First-principles data

According to DFT (r2SCAN), an ordinary Si–O bond near the interface between the SiO2 film and Si0.5Ge0.5(001) strained to match Si (0.6 Å into the Si0.5Ge0.5 from interface 1, total charge 0, reaction: Si-O + NH3 → Si-NH2 + H-O) (remark: one path at one site in one model; the bonds that change differ from those named; not checked against measurements) has an EFS − EIS of 1.52 eV.